[r2SCAN+rVV10 with HSE06 band edges] film of GaAs (110) (F4̄3m) on CrN (100) (Fm3̄m): E_v(GaAs) - E_v(CrN) = 0.27 eV, E_c(GaAs) - E_c(CrN) = -0.04 eV
[r2SCAN+rVV10 with HSE06 band edges] P63/mmc Ta4AlC3(0001) on Pnma GdGaO3(110) (remark: this method failed a lab check: a barrier's change between two metals on one substrate; 4f levels left out): Schottky barrier Φ_n = 2.04 eV, Schottky barrier Φ_p = 3.78 eV
[r2SCAN with HSE06 band edges] ZrIr₂/InGaP₂ (110) contact (remark: this method failed its lab check): Schottky barrier Φ_n = 0.56 eV, Schottky barrier Φ_p = 1.17 eV
[r2SCAN+rVV10 with HSE06 band edges] film of KTbS₂ (0001) (R3̄m) on SrV₂O₆ (100) (Pnma) (remark: 4f levels left out): E_v(KTbS₂) - E_v(SrV₂O₆) = 3.32 eV, E_c(KTbS₂) - E_c(SrV₂O₆) = 2.26 eV
[DFT (r2SCAN)] Pt_Ti substitutional defect at the interface between TiGe₂(010) and Ge(001), 1.24 × 10¹⁴ atoms per square centimeter (remark: another sort of site lies lower; the contact is strongly strained; an idealized interface; this method failed its lab check): dopant energy at the interface relative to that in bulk TiGe₂ = -1.81 eV
[r2SCAN with HSE06 band edges] Yb₃Si₅/Ge (111) contact: Schottky barrier Φ_n = 0.46 eV, Schottky barrier Φ_p = 0.20 eV
[DFT (r2SCAN)] RuSr on an Al₂O₃ substrate (remark: a learned potential made the glass; this method failed a lab check: effective work function on HfO₂): effective work function of the metal on the dielectric = 3.220 eV
[r2SCAN with HSE06 band edges] crystalline Lu₃Hf on an Al₂O₃ substrate, with 2 interfacial O atoms per nm² (remark: a learned potential made the glass; doubtful): Schottky barrier Φ_p = 4.894 eV
[r2SCAN+rVV10] In₄Te₃ (010) (Pnnm)/PbSe (100) (Fm3̄m) interface: work of separation = 0.28 J/m², shortest film–substrate distance = 3.22 angstrom, dipole-induced potential shift at the interface = 0.33 eV
[r2SCAN with HSE06 band edges] CuGa₂/CdS (0001) contact (remark: this method failed its lab check): Schottky barrier Φ_n = 0.35 eV, Schottky barrier Φ_p = 1.81 eV
[r2SCAN with hybrid band edges] SiO₁.₂₂N₀.₅₂/GaN heterojunction (remark: a learned potential made the glass): E_v(GaN) - E_v(SiO1.22N0.52) = 0.194 eV
[r2SCAN+rVV10 with HSE06 band edges] Al₂O₃ (100) (β-gallia type)–Au (001) interface: Schottky barrier Φ_n = 3.37 eV [experimental value: Au on Al2O3 (amorphous): Schottky barrier for electrons 4.1 eV (ALD film on (100) Si, not crystallized, internal photoemission)]